compound; space group; case; theory; remark; ionization potential [eV]
I3 K2 Rb1; P-3m1, #164; (11-20) surface, 12.6 Å thin film; HSE06 hybrid DFT; -; 5.94
Ga2 In2 P1 Sb3; P3m1, #156; (11-20) surface, 6.5 Å thin film; r2SCAN+D3(BJ)-ATM; -; 5.18
F6 Os1 Rb2; Fm-3m, #225; (110) surface, 12.2 Å thin film; HSE06 hybrid DFT; -; 5.73
Se1 Te2 Zn3; P63mc, #186; (10-10) surface, 10.9 Å thin film; HSE12; -; 5.89
Ba3ZnN2O; P4/mmm; (110) surface, 11.5 Å film; r2SCAN meta-GGA; -; 2.35
Li5CuO4; -; (100) film, about 10 Å thick (on the ordered crystal's own axes); rev-vdW-DF2; -; 4.50
Br2 Cl1 Cs3; P-3m1, #164; (10-10) surface, 17.4 Å thin film; PBEsol+D3(BJ); -; 4.43
Al1 Hf1 Nb1 O6; P42nm, #102; (100) surface, 7.0 Å thin film; HISS+SOC; -; 9.24
F1 Se2 Sr1 Y1; P4/nmm, #129; (100) surface, 8.1 Å thin film; HISS; -; 5.38
Cs2 I6 Th1; P-3m1, #164; (10-10) surface, 21.7 Å thin film; SOGGA; -; 5.57
K1 Na2 O4 V1; I-42m, #121; (100) surface, 8.6 Å thin film; HSE06 hybrid DFT; -; 7.11
Ba2Sr2P2O; I4/mmm; (100) surface, 9.6 Å film; HSE06 hybrid DFT; -; 2.46
Bi1 In2 Te1; Cmcm, #63; (001) surface, 12.3 Å thin film; HSEsol+SOC; doubtful: this k-mesh is coarse for a metal; 4.19
YAgS2; C2; (100) surface, 13.3 Å film; DFT (PBEsol); -; 5.99
GeAs2; -; neutral As vacancy (site 4 of 4) in a sheet, 48-atom cell; DFT (PBEsol); -; 4.91
delafossite YCuO2; R-3m; (10-10) surface, 6.1 Å film; HSE06 hybrid DFT; -; 4.99